Calculated properties

Within HSE06, AuSn in R-3m is found to have a theoretical band gap of 0.0 eV. When AuSn (B8_1, P63/mmc) is measured, the band gap is 0 eV (a metal, no gap).